Computed values

- SbSe2 (R-3m), isolated sheet, 1 layer: DFT-LDA WF 5.39 eV
- ZrHfS2Te2, isolated sheet: r²SCAN WF 5.04 eV